Within r²SCAN+rVV10, the ligand transfer O* + SOBr2 → O-SOBr* + Br*, which hands Br to a top In atom (originally bonded to 5 O) on bare bixbyite In2O3(111) (1.78 nm² cell) is found to have a length of the new Br-In bond in the product of 2.61 Å and a length of the new S-O bond in the product of 1.56 Å.